Simulation summary

YAgSe₂(112̄0) surface [P3̄m1] (thickness t = 12.1 Å) was studied in HSE06, where its electron affinity χ equals 3.50 eV. Within PBEsol, MgS₂(112̄0) surface [R3̄m] (thickness t = 7.9 Å) is found to have an electron affinity χ of 4.04 eV. Within HSE06, the (100) surface of Sr2CoTcO6 [I4/m] (10.9 Å film) (remark: not the ground state) is found to have an electron affinity χ of 4.29 eV. Within rVV10, a freestanding sheet of CdSn₂O₂Br₂ [C2/m] (number of layers: 3) is found to have an electron affinity χ of 3.97 eV. Sc₂In₂GaN₅(010) surface [Immm] (thickness t = 4.6 Å) was studied in r2SCAN+rVV10, where its electron affinity χ equals 3.14 eV. Within PBEsol, a (100) thin film of Ba₂SrS₃ (≈11-Å-thick layer, film plane {110} in the underlying cubic frame, outermost Ba exchanged for Ca) is found to have an electron affinity χ of 2.75 eV. Within SOGGA, CaSn₂Te₃(112̄0) surface [P3̄m1] (thickness t = 6.7 Å) is found to have an electron affinity χ of 4.00 eV. The (110) surface of cotunnite (PbCl2) [Pnma] (7.2 Å film) was studied in r2SCAN, where its electron affinity χ equals 3.03 eV.